DFT results

amorphous In-Ga-Zn oxide (In:Ga:Zn = 1:3:2), Zn atom (bonded to 4 O; 3.31 Å from the defect) at interstitial H (charge +1; as a hydroxyl; nearest metals Ga at 2.3 Å, Zn at 2.4 Å, Ga at 3.3 Å, Zn at 3.3 Å and Zn at 3.4 Å) | r2SCAN meta-GGA (remark: not checked against measurements; a learned potential made the glass; without the cell's charged background, about 0.2 eV higher per unit of positive charge; with the core hole its sign may differ) | initial-state ΔBE(Zn 1s) vs. the Zn mean in the defect-free film: 0.39 eV | change in the atom's initial-state Zn 1s binding energy on introducing the defect: 0.26 eV